First-principles data

Pt3Rh2(001) surface (I4/mmm), 9.7 Å thick film by DFT-HSE06 (remark: doubtful: it includes the strain energy of another functional's geometry) -> γ_surf 1.90 J m⁻²
Hf4FeGa (P4/mcc) by DFT-HSE06 -> near-Fermi-level density of states (DOS, window half-width ≈ 0.4 eV) 0.692 states/eV per atom
Co3GaAl2 (P4/mmm) by DFT-PBEsol -> formation energy per atom -0.53 eV per atom
HgZn2S2Se (P3m1), neutral Zn vacancy (site 1 of 4), 36-atom cell by DFT-r2SCAN -> mean outward displacement of first-shell atoms from the defect site -0.072 Å, maximum change in position of a host atom 0.425 Å
RhRuHf2(110) surface (P4/mmm), 6.8 Å thick film by DFT-PBEsol -> near-Fermi-level density of states (DOS, window half-width ≈ 0.2 eV) 0.589 states/eV per atom
Al5P4Sb (Cm), neutral Al monovacancy (site 3 of 5), 50-atom host supercell, chemical potentials taken from the elemental phases by mBEEF (remark: doubtful: it includes the strain energy of another functional's geometry) -> E_f 3.68 eV
AuPtTi6 (Pm-3), Zn substitutional on Au, 1-in-4 replacement by DFT-HSE06 -> near-Fermi-level density of states (DOS, window half-width ≈ 0.4 eV) 0.756 states/eV per atom
AlIn6As4Sb3 (Cm), Mg substitutional on In (site 3 of 6), 1-in-18 replacement by vdW-DF2 (remark: doubtful: it includes the strain energy of another functional's geometry) -> substitutional energy -0.56 eV
La6GeSe5 (C2/m), S substitutional on Se (site 3 of 3), 1-in-15 replacement by DFT-PBEsol -> near-Fermi-level density of states (DOS, window half-width ≈ 0.4 eV) 0.506 states/eV per atom
MoNi9Ga2 (P4/mmm), neutral Ga-on-Mo antisite, 48-atom cell by vdW-DF3-opt2 -> near-Fermi-level density of states (DOS, window half-width ≈ 0.4 eV) 0.811 states/eV per atom
Pd3Ca2(110) surface (Cmce), 4.7 Å thick film by DFT-r2SCAN -> γ_surf 1.18 J m⁻²
Cr (Im-3m), Cu substitutional, 1-in-32 replacement by r2SCAN+rVV10 -> substitutional energy 1.31 eV